## NH2/NH-bearing a-Si3N4 in a rearranged geometry after 3.4 NH2 → F substitutions per nm², removal of one surface atom as SiF4(g), cell area 1.16 nm²
HSE06//r²SCAN+rVV10 results
remark: not checked against measurements; an upper bound; one patch of a glass that a learned potential made
lowest-energy removal cost among the sites examined, any ligands taken off the surface: 10.25 eV

## amorphous HfO2 surface bearing 6.7 OH groups per nm², methanesulfonic acid adsorbed, supercell area of 1.19 nm²
transition-state theory on r²SCAN+rVV10 results
remark: not checked against measurements; one patch of a glass that a learned potential made
Arrhenius activation energy of molecular desorption at 250 °C: 1.15 eV
log₁₀ of the Arrhenius prefactor for desorption of the intact molecule, in s⁻¹, at 250 °C: 17.8
log10[k_des,mol (s⁻¹)] at 150 °C: 4.2
log10[k_des,mol (s⁻¹)] at 250 °C: 6.8
log10[k_des,mol (s⁻¹)] at 350 °C: 8.6
log10[k_des,mol (s⁻¹)] at 450 °C: 9.8

## zinc-blende aluminum arsenide, S on the As site, chemical potentials referenced to the elemental phases
HSE06 results
remark: not checked against measurements
defect formation energy with EF halfway between the VBM and CBM: -0.51 eV
favoured charge state with the Fermi energy at the middle of the band gap: 1 e
defect formation energy ΔHD,q (q = +1, EF = EV): -1.55 eV

## pristine TiN(100), ordered monolayer of the thiol C12H10S (R-SH → RS* + ½ H2, R = biphenyl-4-yl), 4.48 molecules/nm², 2 per cell
optB88-vdW on rev-vdW-DF2 geometries results
remark: this kind of calculation missed its lab check; such changes were mostly too negative; noisy by about 0.05 eV
work-function modification Δϕ due to the coating: 0.69 eV

## SiOCH model surface of methylated a-SiO2 (2.8 Si-CH3/nm², 1.4 OH/nm²), reaction C-H* + RuO4 → C-(RuO4·H)* at a full inhibitor layer of (dimethylamino)trimethylsilane (bound by SiMe3(NMe2) + H* → SiC3H9* + C2H7N; 0.7 per nm²), in-plane cell area 1.45 nm², pressure of the gas 10 Pa
transition-state theory on rev-vdW-DF2//r²SCAN+rVV10 results
remark: not checked against measurements; one patch of a glass that a learned potential made; the product can fall back, so it assumes a further step that takes 1 s; the slab may have a lower form; with estimated vibrations
log10(r_net / s⁻¹) per site at 150 °C, competing reactions neglected: -9.2
log10(r_net / s⁻¹) per site at 250 °C, competing reactions neglected: -8.4
log10(r_net / s⁻¹) per site at 350 °C, competing reactions neglected: -9.1

## bare Cu(111), Cl atom (in Cl2OP; bonded to P, and to Cu of the surface) of reacted POCl3 (split into Cl2OP (on Cu) and Cl (on Cu)), coverage 1.14 per nm²
r²SCAN+rVV10 results
remark: other products may be lower
chlorine–phosphorus bond length: 2.18 Å
distance from adsorbate Cl to the bonded surface Cu atom: 2.54 Å
vertical offset Δz from the highest non-H atom of the pre-adsorption surface: 2.5 Å

## the gas-phase dissociative ionization e⁻ + MoO2Cl(OtBu) → MoO2Cl + OtBu⁺ (rearranged) + 2 e⁻
PBE0-D3(BJ)//ωB97X-D3(BJ) results
remark: not checked against measurements
thermochemical onset at 0 K: 10.18 eV

## trimethylaluminum (TMA) on H-terminated Si(110) (one H per top-layer Si atom), 0.80 intact molecules per nm²
ωB97M-V//r²SCAN+rVV10 results
remark: not checked against measurements; counts from the monomer, though the vapour can be largely dimers
E_ads (negative for stable adsorption): -0.50 eV

## a-InGaZnO (In:Ga:Zn = 4:2:3), O atom (bonded to 1 In and 2 Ga; 2.10 Å from the defect) at an O vacancy holding two H (charge +2; as one H on metal and a hydroxyl; the missing O was bonded to 3 In; nearest metals In at 2.1 Å, In at 2.5 Å, Zn at 2.8 Å, In at 2.9 Å and Zn at 3.4 Å)
LAK on r²SCAN geometries results
remark: such values missed their lab check; a learned potential made the glass
¹⁷O C_Q: 3.80 MHz

## amorphous Ta2O5 surface bearing 4.7 OH groups per nm², reaction [C4H9S]* + Ru(tmm)(CO)3 → [C4H9S]Ru(tmm)(CO)2* + CO (Ru(tmm)(CO)3 = tricarbonyl(trimethylenemethane)ruthenium) at a full inhibitor layer of butanethiol (bound by BuSH + OH* → C4H9S* + H2O; 3.1 per nm²), in-plane cell area 1.27 nm², pressure of the gas 10 Pa
transition-state theory on optB88-vdW//r²SCAN+rVV10 results
remark: not checked against measurements; an unconfirmed saddle; one patch of a glass that a learned potential made; the slab has a lower form; with estimated vibrations
log10(r_net / s⁻¹) per site at 150 °C, competing reactions neglected: -13.8
log10(r_net / s⁻¹) per site at 250 °C, competing reactions neglected: -11.4
log10(r_net / s⁻¹) per site at 350 °C, competing reactions neglected: -9.7

## single Pt-for-Si substitution in the terminating Si plane of NiSi2(111)
r²SCAN+rVV10 on rescaled rev-vdW-DF2 geometries results
remark: the same calculation in rev-vdW-DF2 missed its lab check on pure metals
Pt-for-Si substitution energy vs. solid platinum and silicon: 0.77 eV
energy change on moving the impurity to this site from an equivalent site 4.6 Å below the surface: 1.32 eV

## Cl + Ru system (two neutral atoms in free space), lowest electronic state obtained, classical binary collision, repulsive part of the potential only, energy in the centre-of-mass frame
scalar-relativistic CCSD(T) results
remark: not checked against measurements
momentum-transfer cross section at 100 eV: 3.74 Å²
momentum-transfer cross section at 300 eV: 2.36 Å²
momentum-transfer cross section at 1000 eV: 1.24 Å²
momentum-transfer cross section at 3000 eV: 0.602 Å²

## gas-phase reaction GaF3(NH3) → GaF3 + NH3
a collision-limit estimate on PBE0-D3(BJ) results
remark: not checked against measurements
upper bound on log10(k∞/s⁻¹) at 200 °C: 0.3
upper bound on log10(k∞/s⁻¹) at 300 °C: 3.2
upper bound on log10(k∞/s⁻¹) at 400 °C: 5.3

## Os (P63/mmc), free-standing 1.24 nm diameter [0001] nanowire, 37 atoms per repeat
PBEsol on rescaled r²SCAN geometries results
remark: functionals differ widely on its moments
max. site magnetic moment: 0.27 μB
lowest site magnetic moment (largest moment taken as positive): -0.19 μB
summed site magnetic moments Σm_i per 37-atom cell: 0.96 μB

## gaseous SnEt3
ωB97M-V//PBE0-D3(BJ) results
multiplicity (2S + 1) of the ground state: 2

## a-InGaZnO (In:Ga:Zn = 3:1:2), O atom (bonded to 2 Ga and 1 Zn; to 1 In and 2 Ga without the defect; 2.98 Å from the defect) at an O vacancy holding one H (charge -1; as H on metal; the missing O was bonded to 1 In, 1 Ga and 2 Zn; nearest metals Zn at 1.9 Å, Ga at 1.9 Å, Zn at 2.4 Å, In at 3.2 Å and Ga at 3.4 Å)
LAK on r²SCAN geometries results
remark: such values missed their lab check; a learned potential made the glass; it may ionize in a larger cell; metals trap two of the electrons, and in HSE06 such forms are almost never as stable as charge +1
¹⁷O C_Q: 4.83 MHz